r2SCAN+U+rVV10 predicts that K2NiCl5 in I4mm has an average volume of potassium atoms by Bader partitioning of 21.1 Å3, an average volume of nickel atoms by Bader partitioning of 10.7 Å3 and an average volume of chlorine atoms by Bader partitioning of 29.8 Å3.
r²SCAN predicts that CaAu3Ga in Pa-3 has an average volume of calcium atoms by Bader partitioning of 12.9 Å3, an average volume of gold atoms by Bader partitioning of 23.4 Å3 and an average volume of gallium atoms by Bader partitioning of 14.1 Å3.
r2SCAN+rVV10 gives cubic BaCl2 in Fm-3m an average volume of barium atoms by Bader partitioning of 26.5 Å3 and an average volume of chlorine atoms by Bader partitioning of 33.1 Å3.
r2SCAN+rVV10 gives Ba2BiMgSe5 in Cmc21 an average volume of barium atoms by Bader partitioning of 27.0 Å3, an average volume of bismuth atoms by Bader partitioning of 23.6 Å3, an average volume of magnesium atoms by Bader partitioning of 6.8 Å3 and an average volume of selenium atoms by Bader partitioning of 36.5 Å3.
r²SCAN predicts that Ca3ZnAl4 in Pmmn has an average volume of calcium atoms by Bader partitioning of 16.3 Å3, an average volume of zinc atoms by Bader partitioning of 28.9 Å3 and an average volume of aluminum atoms by Bader partitioning of 29.9 Å3.
r2SCAN+rVV10 predicts that Hg2SnBr2 in R-3m has an average volume of mercury atoms by Bader partitioning of 37.2 Å3, an average volume of tin atoms by Bader partitioning of 23.1 Å3 and an average volume of bromine atoms by Bader partitioning of 35.9 Å3.
r²SCAN gives Ti4W2In3C3 in C2/c an average volume of titanium atoms by Bader partitioning of 9.9 Å3, an average volume of tungsten atoms by Bader partitioning of 16.4 Å3, an average volume of indium atoms by Bader partitioning of 22.8 Å3 and an average volume of carbon atoms by Bader partitioning of 11.7 Å3.
r²SCAN gives RaTiTeO6 in P-31c an average volume of radium atoms by Bader partitioning of 30.0 Å3, an average volume of titanium atoms by Bader partitioning of 7.0 Å3, an average volume of tellurium atoms by Bader partitioning of 8.7 Å3 and an average volume of oxygen atoms by Bader partitioning of 15.8 Å3.
r²SCAN gives RhIrZnIn in F-43m an average volume of rhodium atoms by Bader partitioning of 16.6 Å3, an average volume of iridium atoms by Bader partitioning of 19.5 Å3, an average volume of zinc atoms by Bader partitioning of 10.8 Å3 and an average volume of indium atoms by Bader partitioning of 13.3 Å3.
r²SCAN gives HoMgIn in P-62m an average volume of holmium atoms by Bader partitioning of 20.4 Å3, an average volume of magnesium atoms by Bader partitioning of 8.3 Å3 and an average volume of indium atoms by Bader partitioning of 46.1 Å3.
r²SCAN predicts that ScNiBC in P4/nmm has an average volume of scandium atoms by Bader partitioning of 9.5 Å3, an average volume of nickel atoms by Bader partitioning of 11.4 Å3, an average volume of boron atoms by Bader partitioning of 6.2 Å3 and an average volume of carbon atoms by Bader partitioning of 15.4 Å3.
r²SCAN gives KHoW2O8 in C2/c an average volume of potassium atoms by Bader partitioning of 18.2 Å3, an average volume of holmium atoms by Bader partitioning of 12.7 Å3, an average volume of tungsten atoms by Bader partitioning of 9.1 Å3 and an average volume of oxygen atoms by Bader partitioning of 13.4 Å3.